Relaxed structures from a DFT study of Cu on Zn's site at the perfect screw dislocation in ZnSe (F-43m)

They can include metastable forms and reference structures, such as a clean host or a free molecule. Learned potentials proposed many of the starting structures, and made any amorphous part.

The defect in the dipole's cell (CuSe288Zn287, charge -1), relaxed in r2SCAN:
576
Lattice="21.2817 -19.6264 2.0022 20.5827 19.6264 -2.0039 0 0 16.0278" pbc="T T T"
Zn 30.055 10.23 -0.957
Se 13.791 9.339 -0.815
Zn 13.809 6.885 -0.695
Se 27.723 9.466 -0.747
Zn 16.108 10.156 -0.653
Se 16.104 12.606 -0.658
Se 20.759 9.391 -0.566
Zn 23.067 10.234 -0.594
Zn 25.375 13.523 -0.627
Se 18.461 6.09 -0.524
Se 25.412 6.18 -0.55
Zn 20.769 6.934 -0.493
Se 23.064 12.691 -0.546
Zn 18.408 13.445 -0.543
Se 18.391 15.896 -0.408
Zn 20.684 16.746 -0.367
Se 23.144 2.873 -0.281
Zn 18.491 3.634 -0.339
Se 20.606 19.195 -0.1
Zn 23.249 0.416 0.012
Se 20.953 -0.431 0.063
Zn 16.349 0.344 0.058
Se 14.084 -0.512 0.161
Se 27.81 -0.388 0.159
Zn 21.04 -2.875 0.319
Se 5.661 2.922 0.308
Se 25.711 -3.635 0.415
Zn 35.902 3.579 0.442
Zn 14.108 -2.933 0.539
Zn 28.044 -2.807 0.538
Zn 7.931 3.801 0.584
Se 33.603 2.728 0.656
Se 7.964 6.227 0.714
Se 30.398 -6.934 0.801
Zn 11.803 -6.171 0.91
Se 11.8 -3.733 0.936
Zn 31.236 6.931 0.905
Se 32.73 -3.73 1.028
Se 10.295 9.394 0.954
Se 31.226 9.391 1.011
Zn 32.731 -6.164 1.055
Zn 10.312 6.941 1.058
Se 9.467 -6.938 1.161
Se 28.892 6.221 1.239
Zn 12.626 10.174 1.16
Se 12.679 2.724 1.317
Se 14.97 6.048 1.342
Zn 26.552 10.271 1.276
Zn 14.933 13.422 1.335
Zn 7.103 -2.855 1.427
Zn 35.032 -2.929 1.428
Zn 28.853 3.784 1.353
Zn 24.245 6.982 1.449
Se 17.276 9.345 1.365
Se 24.24 9.44 1.403
Zn 19.585 10.187 1.433
Se 26.555 12.727 1.353
Se 4.775 -3.643 1.537
Zn 14.985 3.581 1.527
Se 21.94 6.139 1.522
Zn 17.283 6.888 1.458
Se 19.581 12.642 1.458
Zn 21.886 13.485 1.469
Se 26.586 2.917 1.637
Se 21.864 15.94 1.616
Se 19.675 2.832 1.698
Zn 21.974 3.683 1.694
Se 35.016 -0.512 1.82
Se 6.892 -0.377 1.816
Zn 37.274 0.344 1.908
Zn 2.297 0.437 1.908
Zn 19.794 0.389 2.035
Se 17.515 -0.473 2.086
Se 24.391 -0.391 2.089
Zn 12.792 0.286 2.071
Zn 26.659 0.49 2.081
Zn 8.997 0.634 2.244
Se 20.02 -16.794 2.271
Zn 22.307 -15.933 2.26
Se 22.217 -3.682 2.347
Zn 4.485 3.747 2.325
Se 22.287 -13.485 2.442
Zn 17.57 -2.918 2.362
Zn 24.528 -2.835 2.381
Se 37.12 2.78 2.391
Zn 17.623 -12.736 2.51
Zn 24.587 -12.631 2.503
Zn 19.931 -9.433 2.532
Se 19.931 -6.982 2.508
Zn 22.238 -6.131 2.492
Se 15.275 -3.764 2.534
Se 15.316 -13.578 2.629
Se 17.624 -10.281 2.604
Se 24.59 -10.183 2.559
Se 26.904 -6.895 2.609
Zn 15.284 -6.207 2.635
Se 29.242 -3.637 2.603
Se 9.142 3.008 2.612
Zn 26.901 -9.341 2.684
Zn 12.972 -9.458 2.81
Zn 29.235 -6.089 2.77
Se 31.725 -0.463 2.766
Zn 32.444 3.62 2.752
Se 12.967 -7.008 2.883
Se 32.406 6.084 2.864
Zn 10.651 -2.853 2.968
Zn 31.577 -2.861 3.01
Zn 30.056 10.229 3.05
Se 33.9 -7.007 3.089
Se 11.479 6.087 3.109
Zn 8.301 -6.096 3.202
Se 10.779 -0.453 3.225
Zn 11.527 3.628 3.224
Se 13.791 9.338 3.192
Se 30.066 3.003 3.339
Zn 13.809 6.884 3.312
Zn 27.715 7.014 3.263
Se 27.722 9.464 3.26
Se 16.104 12.606 3.349
Se 36.207 -3.763 3.44
Se 8.306 -3.631 3.373
Se 20.758 9.392 3.441
Zn 16.108 10.156 3.353
Zn 23.067 10.234 3.413
Zn 25.374 13.522 3.38
Se 18.46 6.091 3.483
Se 25.411 6.185 3.459
Zn 20.767 6.936 3.514
Se 23.063 12.691 3.461
Zn 18.408 13.445 3.464
Zn 38.497 -2.919 3.608
Zn 3.584 -2.847 3.574
Se 16.192 2.779 3.584
Zn 25.424 3.735 3.626
Se 18.391 15.896 3.599
Zn 20.685 16.746 3.64
Zn 29.909 0.627 3.683
Se 23.137 2.876 3.729
Zn 18.489 3.636 3.668
Se 38.448 -0.474 3.889
Se 3.464 -0.395 3.878
Zn 33.715 0.281 3.933
Zn 40.719 0.391 3.933
Zn 5.72 0.5 3.87
Se 20.607 19.195 3.907
Se 20.954 -0.431 4.069
Zn 16.349 0.344 4.066
Zn 23.238 0.432 4.057
Se 23.486 -16.749 4.242
Se 14.084 -0.512 4.168
Se 27.818 -0.38 4.165
Zn 18.827 -15.987 4.307
Zn 21.042 -2.878 4.33
Se 5.661 2.922 4.315
Se 18.742 -3.729 4.377
Se 25.708 -3.64 4.43
Zn 35.905 3.579 4.449
Se 18.807 -13.534 4.492
Se 25.762 -13.438 4.507
Zn 21.109 -12.683 4.456
Se 21.108 -10.231 4.532
Se 23.414 -6.932 4.51
Zn 18.759 -6.178 4.51
Zn 14.108 -2.933 4.546
Zn 28.04 -2.847 4.543
Zn 16.454 -9.47 4.622
Zn 23.415 -9.382 4.555
Se 16.453 -7.019 4.628
Zn 25.728 -6.092 4.589
Zn 7.931 3.8 4.591
Zn 14.149 -12.746 4.666
Zn 28.066 -12.598 4.699
Se 28.072 -10.157 4.709
Se 33.606 2.725 4.662
Se 7.964 6.226 4.721
Se 14.139 -10.289 4.786
Se 30.401 -6.94 4.814
Zn 30.408 -9.39 4.925
Zn 11.803 -6.172 4.917
Se 11.8 -3.734 4.943
Zn 31.238 6.931 4.914
Se 32.736 -3.738 5.043
Se 10.296 9.391 4.963
Se 31.226 9.39 5.018
Zn 32.736 -6.171 5.066
Zn 10.312 6.939 5.066
Se 9.466 -6.939 5.168
Se 28.893 6.22 5.249
Zn 12.627 10.171 5.168
Se 12.679 2.724 5.324
Se 14.97 6.048 5.349
Zn 26.552 10.27 5.284
Zn 14.935 13.42 5.343
Zn 7.103 -2.855 5.434
Zn 35.038 -2.932 5.438
Zn 28.859 3.787 5.373
Se 17.276 9.345 5.372
Se 24.24 9.439 5.41
Zn 19.584 10.187 5.441
Se 26.554 12.726 5.359
Se 4.774 -3.644 5.544
Zn 14.985 3.581 5.534
Se 21.938 6.138 5.53
Zn 17.282 6.888 5.466
Zn 24.242 6.983 5.465
Se 19.58 12.642 5.466
Zn 21.885 13.486 5.476
Se 21.864 15.941 5.623
Se 19.673 2.831 5.705
Se 26.588 2.92 5.654
Zn 21.968 3.685 5.714
Se 35.019 -0.515 5.833
Se 6.891 -0.377 5.823
Zn 37.277 0.344 5.917
Zn 2.297 0.437 5.914
Zn 19.796 0.388 6.048
Se 17.516 -0.473 6.092
Se 24.393 -0.392 6.103
Zn 12.792 0.286 6.078
Zn 26.654 0.497 6.117
Se 20.02 -16.794 6.278
Zn 22.308 -15.932 6.267
Zn 8.997 0.634 6.252
Zn 4.485 3.747 6.332
Se 22.287 -13.484 6.449
Se 22.216 -3.683 6.357
Zn 17.571 -2.918 6.37
Zn 24.524 -2.841 6.403
Se 37.121 2.779 6.398
Zn 17.623 -12.736 6.517
Zn 24.587 -12.631 6.51
Zn 19.931 -9.434 6.539
Se 19.931 -6.982 6.516
Zn 22.238 -6.133 6.502
Se 15.276 -3.763 6.541
Se 15.316 -13.578 6.636
Se 17.624 -10.28 6.611
Se 24.59 -10.183 6.566
Se 26.905 -6.895 6.619
Zn 15.284 -6.206 6.642
Se 29.24 -3.631 6.609
Se 9.142 3.007 6.619
Zn 26.902 -9.343 6.692
Zn 12.972 -9.458 6.817
Zn 29.235 -6.088 6.778
Se 31.72 -0.457 6.768
Zn 32.446 3.619 6.762
Se 12.967 -7.008 6.89
Se 32.407 6.084 6.872
Zn 10.651 -2.854 6.974
Zn 31.582 -2.855 7.017
Se 33.903 -7.01 7.099
Se 11.479 6.086 7.117
Zn 30.055 10.229 7.058
Zn 8.3 -6.097 7.209
Se 10.779 -0.454 7.232
Zn 11.527 3.628 7.232
Se 13.792 9.337 7.2
Zn 13.809 6.884 7.32
Zn 27.714 7.015 7.276
Se 27.722 9.464 7.267
Se 36.21 -3.765 7.449
Se 8.306 -3.632 7.38
Se 30.069 3.004 7.353
Se 20.758 9.391 7.448
Zn 16.108 10.156 7.362
Zn 23.065 10.234 7.421
Se 16.105 12.606 7.357
Zn 25.374 13.523 7.386
Se 18.46 6.09 7.491
Se 25.411 6.181 7.467
Zn 20.766 6.934 7.526
Se 23.063 12.691 7.467
Zn 18.408 13.446 7.471
Zn 38.499 -2.919 7.616
Zn 3.583 -2.847 7.58
Se 16.192 2.779 7.591
Se 18.391 15.896 7.607
Zn 20.685 16.747 7.648
Zn 29.916 0.628 7.716
Se 23.136 2.874 7.739
Zn 18.489 3.635 7.679
Zn 25.425 3.732 7.66
Se 38.451 -0.474 7.897
Se 3.463 -0.394 7.885
Zn 33.712 0.284 7.944
Zn 40.721 0.391 7.94
Zn 5.719 0.5 7.877
Se 20.606 19.195 7.915
Se 20.957 -0.431 8.077
Zn 16.349 0.344 8.073
Zn 23.242 0.431 8.087
Se 23.486 -16.749 8.249
Se 14.084 -0.512 8.175
Se 27.816 -0.371 8.169
Zn 18.828 -15.987 8.314
Zn 21.041 -2.877 8.343
Se 5.661 2.922 8.322
Se 18.742 -3.729 8.384
Se 25.708 -3.638 8.442
Se 18.808 -13.534 8.499
Se 25.762 -13.438 8.514
Zn 21.109 -12.683 8.463
Se 21.108 -10.231 8.539
Se 23.414 -6.931 8.519
Zn 18.759 -6.178 8.518
Zn 35.905 3.579 8.457
Zn 16.454 -9.47 8.63
Zn 23.415 -9.382 8.563
Se 16.453 -7.019 8.635
Zn 25.728 -6.09 8.6
Zn 14.108 -2.933 8.553
Zn 28.04 -2.841 8.554
Zn 7.931 3.8 8.598
Zn 14.149 -12.746 8.674
Zn 28.066 -12.598 8.706
Se 28.073 -10.157 8.716
Se 33.606 2.726 8.672
Se 7.964 6.227 8.728
Se 14.139 -10.289 8.793
Se 30.401 -6.938 8.82
Zn 30.408 -9.388 8.931
Zn 11.802 -6.172 8.924
Se 11.799 -3.734 8.95
Zn 31.236 6.931 8.924
Se 32.736 -3.735 9.048
Se 10.296 9.393 8.97
Se 31.226 9.39 9.025
Zn 32.735 -6.169 9.072
Zn 10.312 6.941 9.073
Se 9.466 -6.939 9.175
Zn 12.626 10.174 9.176
Se 12.679 2.724 9.331
Se 28.892 6.22 9.257
Zn 26.551 10.272 9.292
Zn 7.103 -2.855 9.441
Zn 35.037 -2.929 9.444
Zn 28.85 3.785 9.393
Se 14.97 6.048 9.356
Se 17.276 9.344 9.38
Se 24.239 9.441 9.416
Zn 19.585 10.187 9.448
Se 26.554 12.728 9.366
Zn 14.933 13.421 9.351
Zn 14.985 3.581 9.542
Se 21.939 6.135 9.537
Zn 17.282 6.887 9.474
Zn 24.241 6.985 9.474
Se 19.581 12.642 9.473
Zn 21.886 13.485 9.484
Se 4.774 -3.643 9.55
Se 21.864 15.941 9.63
Se 19.674 2.83 9.712
Se 26.587 2.911 9.67
Zn 21.975 3.679 9.735
Se 35.02 -0.514 9.84
Se 6.891 -0.377 9.83
Zn 37.276 0.344 9.924
Zn 2.297 0.437 9.922
Se 17.517 -0.473 10.098
Se 24.398 -0.389 10.118
Zn 12.792 0.286 10.085
Zn 19.798 0.387 10.059
Zn 26.676 0.479 10.175
Se 20.021 -16.794 10.285
Zn 22.308 -15.932 10.274
Zn 8.997 0.634 10.258
Zn 4.485 3.747 10.339
Se 22.216 -3.683 10.366
Zn 17.57 -2.918 10.378
Zn 24.524 -2.832 10.42
Se 37.121 2.779 10.406
Se 22.288 -13.484 10.456
Zn 17.623 -12.736 10.524
Zn 24.587 -12.63 10.517
Zn 19.931 -9.433 10.547
Se 19.931 -6.982 10.523
Zn 22.238 -6.131 10.512
Se 15.275 -3.764 10.547
Se 15.317 -13.578 10.643
Se 17.624 -10.281 10.618
Se 24.59 -10.183 10.573
Se 26.905 -6.894 10.627
Zn 15.284 -6.206 10.649
Se 29.238 -3.628 10.614
Se 9.142 3.008 10.626
Zn 26.902 -9.341 10.699
Zn 12.972 -9.458 10.825
Zn 29.233 -6.08 10.784
Se 31.724 -0.449 10.763
Zn 32.429 3.618 10.773
Se 12.967 -7.008 10.897
Se 32.408 6.085 10.879
Zn 10.651 -2.853 10.981
Zn 31.576 -2.845 11.019
Se 33.901 -7.007 11.107
Se 11.479 6.087 11.124
Zn 30.056 10.231 11.065
Zn 8.301 -6.096 11.216
Se 10.778 -0.453 11.239
Zn 11.527 3.628 11.238
Se 13.792 9.338 11.207
Zn 13.809 6.884 11.327
Zn 27.711 7.018 11.284
Se 27.722 9.468 11.273
Se 8.306 -3.631 11.386
Se 30.068 2.998 11.36
Zn 16.108 10.156 11.368
Zn 23.067 10.234 11.428
Se 16.104 12.606 11.364
Zn 25.375 13.523 11.394
Se 36.208 -3.764 11.457
Se 18.461 6.089 11.498
Se 25.41 6.185 11.47
Zn 20.768 6.934 11.531
Se 20.759 9.391 11.455
Se 23.063 12.691 11.474
Zn 18.408 13.445 11.478
Zn 38.496 -2.919 11.624
Zn 3.584 -2.847 11.588
Se 16.192 2.779 11.598
Se 18.391 15.896 11.614
Zn 29.888 0.607 11.694
Se 23.145 2.863 11.746
Zn 18.491 3.634 11.686
Zn 25.444 3.73 11.7
Zn 20.684 16.746 11.655
Se 38.448 -0.474 11.905
Se 3.464 -0.394 11.892
Zn 40.719 0.391 11.948
Zn 5.719 0.501 11.884
Se 20.606 19.195 11.922
Zn 33.703 0.288 11.952
Se 20.959 -0.431 12.082
Zn 16.349 0.343 12.079
Zn 23.264 0.411 12.134
Se 14.083 -0.512 12.182
Se 27.807 -0.341 12.215
Se 23.486 -16.749 12.256
Zn 18.827 -15.987 12.322
Se 5.661 2.922 12.329
Se 18.739 -3.73 12.39
Se 25.708 -3.634 12.45
Zn 21.04 -2.874 12.352
Se 18.808 -13.534 12.506
Se 25.762 -13.438 12.521
Zn 21.109 -12.683 12.47
Se 21.108 -10.232 12.546
Se 23.415 -6.932 12.525
Zn 18.759 -6.177 12.525
Zn 28.027 -2.777 12.538
Zn 35.903 3.58 12.464
Zn 16.454 -9.47 12.637
Zn 23.415 -9.38 12.57
Se 16.452 -7.02 12.642
Zn 25.727 -6.078 12.606
Zn 14.108 -2.933 12.56
Zn 7.931 3.801 12.605
Zn 14.149 -12.746 12.68
Zn 28.066 -12.597 12.713
Se 28.072 -10.156 12.723
Se 33.604 2.73 12.679
Se 7.964 6.227 12.735
Se 14.139 -10.288 12.799
Se 30.399 -6.935 12.826
Zn 30.407 -9.384 12.938
Zn 11.803 -6.171 12.931
Zn 31.237 6.935 12.928
Se 11.799 -3.733 12.957
Se 10.296 9.394 12.975
Se 31.228 9.395 13.032
Zn 32.732 -6.162 13.078
Se 32.729 -3.729 13.054
Zn 10.312 6.941 13.079
Se 9.467 -6.938 13.181
Zn 12.626 10.175 13.181
Se 12.679 2.724 13.338
Se 28.898 6.229 13.259
Zn 26.552 10.272 13.298
Zn 7.103 -2.854 13.448
Zn 28.809 3.79 13.386
Se 14.97 6.048 13.363
Se 17.277 9.344 13.386
Se 24.24 9.441 13.424
Se 26.555 12.728 13.373
Zn 14.932 13.422 13.356
Zn 35.031 -2.928 13.45
Zn 14.985 3.581 13.548
Se 21.941 6.136 13.542
Zn 17.283 6.887 13.48
Zn 24.247 6.983 13.478
Zn 19.585 10.186 13.455
Se 19.581 12.642 13.48
Zn 21.886 13.485 13.491
Se 4.774 -3.643 13.558
Se 21.865 15.94 13.637
Se 19.675 2.829 13.718
Se 26.598 2.864 13.655
Zn 21.977 3.678 13.724
Se 35.012 -0.513 13.847
Se 6.892 -0.376 13.837
Zn 37.269 0.343 13.931
Zn 2.297 0.437 13.929
Se 17.515 -0.474 14.105
Se 24.453 -0.372 14.121
Zn 12.792 0.286 14.092
Zn 19.797 0.384 14.058
Cu 26.694 0.482 14.192
Se 20.02 -16.794 14.293
Zn 22.307 -15.932 14.281
Zn 8.997 0.635 14.265
Zn 4.485 3.747 14.346
Se 22.214 -3.687 14.37
Zn 17.57 -2.918 14.384
Zn 24.512 -2.784 14.408
Se 37.119 2.779 14.412
Se 22.287 -13.484 14.463
Zn 17.623 -12.737 14.531
Zn 24.587 -12.63 14.524
Se 19.93 -6.984 14.529
Zn 22.236 -6.13 14.515
Se 17.624 -10.281 14.625
Se 24.59 -10.183 14.58
Zn 19.931 -9.434 14.553
Se 26.904 -6.893 14.632
Se 15.275 -3.763 14.555
Se 29.228 -3.619 14.611
Se 9.142 3.008 14.632
Se 15.316 -13.578 14.65
Zn 26.902 -9.339 14.705
Zn 15.284 -6.206 14.656
Zn 12.973 -9.455 14.831
Zn 29.229 -6.068 14.786
Se 31.705 -0.445 14.774
Zn 32.429 3.62 14.778
Se 12.968 -7.006 14.904
Se 32.407 6.086 14.885
Zn 10.651 -2.853 14.988
Zn 31.561 -2.841 15.024
Se 33.9 -7.006 15.111
Se 11.479 6.087 15.13
Zn 8.301 -6.096 15.223
Se 10.779 -0.453 15.246
Zn 11.527 3.629 15.245
Zn 27.711 7.015 15.28
Se 8.306 -3.631 15.393
Se 30.061 3.005 15.353
Se 36.207 -3.763 15.462
Zn 38.496 -2.919 15.63
Zn 3.584 -2.847 15.595
Se 16.192 2.779 15.605
Zn 25.446 3.712 15.605
Zn 29.867 0.627 15.697
Se 38.448 -0.474 15.91
Se 3.464 -0.394 15.899
Zn 5.719 0.5 15.891
Zn 33.69 0.283 15.957
Zn 40.719 0.391 15.954
Se 23.486 -16.749 16.263
Zn 18.826 -15.987 16.328
Se 18.74 -3.73 16.398
Se 18.807 -13.534 16.513
Se 25.762 -13.438 16.528
Zn 21.109 -12.683 16.477
Se 23.415 -6.932 16.531
Zn 18.759 -6.178 16.53
Se 21.108 -10.232 16.552
Zn 16.454 -9.47 16.643
Zn 23.415 -9.381 16.576
Se 16.453 -7.02 16.649
Zn 25.725 -6.077 16.608
Zn 14.148 -12.746 16.687
Zn 28.066 -12.597 16.72
Se 28.072 -10.156 16.729
Se 14.139 -10.288 16.806
Zn 30.407 -9.383 16.943
